Calculations on an F interstitial at the Σ3 (112)[11̄0] symmetric tilt grain boundary of CsCl-type RuAl (1.15 at/nm² of solute) with DFT-PBEsol (remark: not checked against measurements) yield a segregation energy at the most favourable site relative to the corresponding bulk RuAl site, negative if bound of -1.31 eV.